Computed values

## rutile germanium(IV) oxide(100) in P4_2/mnm, t_film = 4.5 Å
PBE+D3(BJ) results
E_vac − E_VBM: 8.57 eV

## MgCd2HgSe4(010) in Cm, t_film = 10.7 Å
WC results
E_vac − E_VBM: 5.71 eV

## HgSiN2(11-20) in P3m1, t_film = 6.3 Å
PBE results
remark: doubtful: the cells may differ in a second way, such as a distortion that only some of them made, so their differences needn't come from the stated change
E_vac − E_VBM: 5.50 eV

## dicadmium stannate (Cd2SnO4), (010) thin film, thickness ≈ 10 Å
PBE results
E_vac − E_VBM: 5.76 eV

## Ge2N2O in Cmc21, (010) surface, 5.8 Å film
HSE06@PBE results
E_vac − E_VBM: 7.27 eV

## HAlO2, two-dimensional crystal
PBE results
E_vac − E_VBM: 5.58 eV

## alpha-Sn in Fd-3m, (001) surface, 13.1 Å film, hydrogen-capped
PBEsol results
E_vac − E_VBM: 4.64 eV

## zinc-blende tin monocarbide(110), H-capped slab of thickness 8.9 Å
PBEsol results
E_vac − E_VBM: 4.50 eV